Calculated properties

Al on In's site near the interface of amorphous Al2O3 on amorphous In3GaZn2O8, 0.1 Å into the amorphous Al2O3 from interface 1, at a site bonded to 5 O by HSE (remark: one site in one model; a metastable level; the glass itself may hold the carrier; involves a charge at which the stack's own anions bond to each other; this method missed its lab check) → thermodynamic charge-state transition energy (+2/+1) measured from the valence band top of amorphous In<sub>3</sub>GaZn<sub>2</sub>O<sub>8</sub> 1.26 eV, depth of the (+2/+1) defect level below the conduction band edge of amorphous In<sub>3</sub>GaZn<sub>2</sub>O<sub>8</sub> 1.01 eV, thermodynamic charge-state transition energy (+2/+1) measured from the valence band top of amorphous Al<sub>2</sub>O<sub>3</sub> 1.08 eV, depth of the (+2/+1) defect level below the conduction band edge of amorphous Al<sub>2</sub>O<sub>3</sub> 4.35 eV
V_O–N complex near the a-HfO<sub>2</sub>/a-In<sub>3</sub>GaZn<sub>2</sub>O<sub>8</sub> interface, 2.9 Å from interface 1 on the amorphous In<sub>3</sub>GaZn<sub>2</sub>O<sub>8</sub> side by HSE (remark: one site in one model; the passivant doesn't stay bonded at the defect; includes a wider rearrangement of the stack; its depth differs with its charge; this method missed its lab check) → thermodynamic charge-state transition energy (+5/+4) measured from the valence band top of amorphous In<sub>3</sub>GaZn<sub>2</sub>O<sub>8</sub> 1.07 eV